Compound, Case, Method, Remark, "Transition level below conduction band (+2/0, between each charge's most stable site) [eV]"
oxygen vacancy in amorphous InGaZnO4 (cooling rate 270 K/ps), 168-atom sample no. 8, r2SCAN, a learned potential made the glass; not checked against measurements; the RPA puts such levels lower in energy; corrected for the glass's own relaxation, -0.16